First-principles data

r2SCAN predicts that an O atom (neighbours Zn at 1.89 Å (which has 4 O), Zn at 2.03 Å (4 O), Zn at 2.04 Å (3 O), In at 2.45 Å (6 O); 2.59 Å from the defect) at an O vacancy (charge 0; the missing O was bonded to 1 In and 3 Zn; nearest metals Zn at 1.6 Å, Zn at 1.8 Å, In at 1.9 Å, Zn at 2.5 Å and Ga at 3.3 Å) in InGaZnO₄ in the amorphous phase (remark: such values missed their lab check; a learned potential made the glass) has an oxygen-17 quadrupolar coupling C_Q of -2.15 MHz and a quadrupole asymmetry parameter η of 0.80.